Computed values

[r2SCAN+rVV10] a 5-atom Nb cluster on bare CoSi2(111), ending in a Si-Co-Si trilayer, lowest flat-lying form (remark: the flat form isn't level): r_min(Nb-Nb) within the cluster = 2.36 Å, distance to the nearest surface Si atom = 2.41 Å, Bader net charge on the supported cluster (positive = electron-deficient) = 3.10 e, net Hirshfeld spin moment of the cluster = 0.0 Bohr magnetons, adhesion energy of the cluster to the support, without cluster relaxation energy (positive = attractive) = 21.92 eV
[r2SCAN+rVV10] Nb_2/ML-MoSe₂ (ML = monolayer), most stable 3D or vertical isomer: r_min(Nb-Nb) within the cluster = 2.05 Å, distance to the nearest surface Se atom = 2.66 Å, Bader net charge on the supported cluster (positive = electron-deficient) = 0.62 e, net Hirshfeld spin moment of the cluster = 2.0 Bohr magnetons, adhesion energy of the cluster to the support, without cluster relaxation energy (positive = attractive) = 1.59 eV
[r2SCAN+rVV10] ZnO(10-10)-supported Nb_6 (clean surface, wurtzite phase), lowest-energy 2D structure, lying flat (remark: the flat form isn't level): r_min(Nb-Nb) within the cluster = 2.39 Å, distance to the nearest surface O atom = 1.95 Å, Bader net charge on the supported cluster (positive = electron-deficient) = 2.39 e, net Hirshfeld spin moment of the cluster = 2.0 Bohr magnetons, adhesion energy of the cluster to the support, without cluster relaxation energy (positive = attractive) = 12.17 eV
[GGA-PBEsol] a 5-atom Nb cluster on bare RuAl(110), lowest flat-lying form: r_min(Nb-Nb) within the cluster = 2.57 Å, distance to the nearest surface Ru atom = 2.32 Å, Bader net charge on the supported cluster (positive = electron-deficient) = 1.40 e, net Hirshfeld spin moment of the cluster = 0.7 Bohr magnetons, adhesion energy of the cluster to the support, without cluster relaxation energy (positive = attractive) = 22.63 eV